Calculated properties

magnesium oxide (MgO), pair made of Mg-site Sc and Mg-site B, charge +1, spin 1/2, about Cs symmetry, nucleus: Mg with 6 O at 2.04 to 2.12 Å and 1 B at 2.53 Å, 2.53 Å from the atom with the most spin by DD-PBE0 on HSE06 geometries => quadrupole coupling eQVzz/h of ²⁵Mg -1.54 MHz, net spin on the atom (in its Voronoi cell) 0.005 electrons
4H-silicon carbide [P63mc], pair made of C-site P and Si-site Mg, 4H polytype, charge 0, spin 1/2, on the quasi-cubic site of C and the quasi-cubic site of Si, about Cs symmetry, nucleus: Mg with 4 C at 2.03 to 2.53 Å and 1 P at 2.34 Å, part of the defect, 2.13 Å from the atom with the most spin by PBEsol on HSE06 geometries => quadrupole coupling eQVzz/h of ²⁵Mg -13.9 MHz, net spin on the atom (in its Voronoi cell) 0.043 electrons
aluminum nitride (AlN), pair made of Al-site Mg and Al-site Li, charge 0, spin 3/2, about Cs symmetry, nucleus: Mg with 4 N at 2.00 to 2.08 Å, part of the defect, 2.08 Å from the atom with the most spin by HSE => quadrupole coupling eQVzz/h of ²⁵Mg 11.6 MHz, field-gradient asymmetry η 0.14, net spin on the atom (in its Voronoi cell) 0.015 electrons, net s spin on the atom (in its PAW sphere) -0.001 electrons, net p spin on the atom (in its PAW sphere) 0.004 electrons, net d spin on the atom (in its PAW sphere) 0.004 electrons
HfO2 [Pca21], Mg on Hf's site next to Si on Hf's site, charge -1, spin 1/2, about C1 symmetry, nucleus: Mg with 6 O at 2.03 to 2.40 Å, part of the defect, 2.84 Å from the atom with the most spin by PBEsol on HSE06 geometries (remark: this charge is never the stable one; the electron may be partly the host's own) => quadrupole coupling eQVzz/h of ²⁵Mg -5.59 MHz, net spin on the atom (in its Voronoi cell) 0.000 electrons